{"compound": "trigonal GeTaCSn", "space_group": "P3m1", "system": "at 6 GPa", "method": "DFT-PBEsol", "volume [Å³/atom]": 17.5}
{"compound": "InAl2P3", "space_group": "Imm2", "method": "DFT-PBE", "volume [Å³/atom]": 22.5}